{"compound": "triclinic KPr(SO4)2", "space_group": "P-1", "system": "(001)-oriented surface, O termination above SO and O", "method": "DFT-r2SCAN", "surface energy per unit area [J/m2]": 0.41}
{"compound": "stannite-type CuZn2GaS4", "system": "vacancy on the S sublattice", "method": "DD-RSH-CAM", "trap level Et − Ev (0/2+) [eV]": 1.18, "trap depth Ec − Et (0/2+) [eV]": 2.19, "trap level Et − Ev (-/0) [eV]": 2.87, "trap depth Ec − Et (-/0) [eV]": 0.49, "trap level Et − Ev (2-/-) [eV]": 3.07, "trap depth Ec − Et (2-/-) [eV]": 0.29}
{"compound": "rhombohedral YScMg2Ag4", "space_group": "R-3m", "system": "(01-18)-oriented surface, YScMg2Ag4 termination above YScMg2Ag4", "method": "DFT-r2SCAN", "mean in-plane tensile surface stress [N/m]": 0.8}
{"compound": "orthorhombic Ba7Ga4Sb9", "space_group": "Pmmn", "system": "(100)-oriented surface, Ga termination above Ba3Ga2Sb5", "method": "r2SCAN+rVV10", "work function [eV]": 3.93}
{"compound": "antifluorite Mg2C", "system": "P at the C position, in the growth that favours it most", "method": "r2SCAN with HSE06 band edges", "formation energy in the +1 charge state with the Fermi level at the valence band maximum [eV]": -0.79, "formation energy in the 0 charge state with the Fermi level at the valence band maximum [eV]": 0.59}
{"compound": "MgSn2O3", "space_group": "Pnma", "system": "N on O's site, site 4c at 0.09 0.25 0.05, in the growth that favours it most", "method": "r2SCAN with HSE06 band edges", "remark": "further charges may be stable", "formation energy (EF = Eg/2) [eV]": 1.62}
{"compound": "α-quartz SiO2", "space_group": "P3221", "system": "Mg on Si's site next to N on O's site", "method": "DFT-r2SCAN", "remark": "Mg_Si–N_O(-3) may not be converged; Mg_Si–N_O can rearrange into a lower defect", "E_bind for (Mg_Si–N_O)^{3-} formed from Mg_Si^{2-} + N_O^{-} (positive if bound) [eV]": -2.05}
{"compound": "monoclinic RbZn4(BO3)3", "space_group": "P2/c", "system": "Mn at the Zn position, site 4g at 0.21 0.33 0.56", "method": "r2SCAN with HSE06 band edges", "number of unpaired spins in charge state +2": 3, "number of unpaired spins in charge state +1": 4, "number of unpaired spins in charge state 0": 5}